First-principles data

HSE06 gives Ag_In in tetragonal InAlP2 (space group No. 115) a nearest-neighbour Ag–P distance, charge state +1 of 2.49 Å, a distance of the Ag atom from the lattice site, charge +1 of 0.02 Å, a nearest-neighbour Ag–P distance, charge state 0 of 2.50 Å, a distance of the Ag atom from the lattice site, charge 0 of 0.01 Å, a nearest-neighbour Ag–P distance, charge state -1 of 2.49 Å and a distance of the Ag atom from the lattice site, charge -1 of 0.01 Å.